Calculations on Ti5SbSe3 (Cm) with r2SCAN+D3 yield a largest local moment of 0.56 Bohr magnetons, a magnetisation μ0M of 0.00 T, an absolute value of the spin polarization at EF of 0.00 % and a magnetic energy difference ΔE = E_other − EFM (lowest-energy other order) of -8 meV per magnetic atom.
Calculations on Ba5BiI5 (C2/m) with r2SCAN+rVV10 yield a mean atomic volume of 45.9 Å³/atom.
With r²SCAN, we obtain for ZrAl (P4/mmm) a mean atomic volume of 19.2 Å³/atom.
With r²SCAN, we obtain for the TaGa2Al(112) surface (I4/mmm) a workfunction of 4.33 eV.
With r²SCAN, we obtain for LuMoN3 (C2/c) a mean atomic volume of 14.8 Å³/atom.
With r2SCAN+rVV10, we obtain for Ra2P2S6 (P31m) a rigidity modulus of 14 GPa and a modulus of elasticity of 35 GPa.
Calculations on CePd4Al8 (I4/mmm) (face: (0 0 1)) with r2SCAN, with faces that a learned potential relaxed and DFT didn't yield a formation energy of a 5 nm nanoparticle from MLIP-relaxed slabs (no DFT relaxation) of -0.520 eV/atom.
With r²SCAN, we obtain for TiW2C3 (P63/mmc) a heat of formation of -0.47 eV/atom.